formula & space group & system & method & result \\
\hline
Y2N & No. 166 & - & mBEEF & density of states within about 0.2 eV of the Fermi level 0.629 states/eV per atom; mean Fermi velocity 3.563 10⁵ m/s \\
HfTiGaC & P-3m1 & - & AM05 & density of states within about 0.2 eV of the Fermi level 0.322 states/eV per atom \\
InZn2 & No. 139 & - & optB86b-vdW & density of states within about 0.2 eV of the Fermi level 0.291 states/eV per atom \\
RhPt5 & Cmmm & +3% biaxial strain in the (010) plane & DFT (LDA) & density of states within about 0.2 eV of the Fermi level 1.914 states/eV per atom \\
La2CoRh2Ni & No. 12 & -0.8% strain applied along the [010] axis & DFT (LDA) & density of states within about 0.2 eV of the Fermi level 0.802 states/eV per atom \\
YScInGa & No. 216 & - & rev-vdW-DF2 & density of states within about 0.2 eV of the Fermi level 0.559 states/eV per atom; mean Fermi velocity 3.826 10⁵ m/s \\
BaNiPF & No. 129 & - & DFT (LDA) & density of states within about 0.2 eV of the Fermi level 0.422 states/eV per atom \\
HfReSe2Te2 & No. 187 & - & rVV10+SOC & density of states within about 0.2 eV of the Fermi level 0.574 states/eV per atom \\
TiTaRuAl3 & No. 38 & - & r²SCAN+D3(BJ)-ATM & density of states within about 0.2 eV of the Fermi level 0.599 states/eV per atom \\
BaCu2In & R-3m & - & DFT-PBEsol & density of states within about 0.2 eV of the Fermi level 0.562 states/eV per atom; mean Fermi velocity 5.295 10⁵ m/s; shear modulus (Hill average) 20.16 GPa; Young's modulus (Hill average) 53.25 GPa; elastic constant C11 110.9 GPa; elastic constant C12 54.98 GPa \\
CaIn3Zn & I4mm & - & DFT (r2SCAN) & density of states within about 0.2 eV of the Fermi level 0.206 states/eV per atom; Drude plasma energy (mean over directions) 4.895 eV; Drude plasma energy (in the basal plane) 5.671 eV; Drude plasma energy (along c) 2.748 eV; resistivity times mean free path, ρλ (mean over directions) 22.77 10⁻¹⁶ Ω m²; resistivity times mean free path, ρλ (in the basal plane) 17.29 10⁻¹⁶ Ω m² \\
Ni4N & Pm-3m & -0.8% biaxial strain in the (001) plane & OFR2 & density of states within about 0.2 eV of the Fermi level 1.552 states/eV per atom; spin polarisation near the Fermi level -42.65 %; largest spin moment on one atom 0.667 μB; energy relative to the unstrained cell 1.732 meV/atom; mean in-plane stress, positive in tension -3.817 GPa \\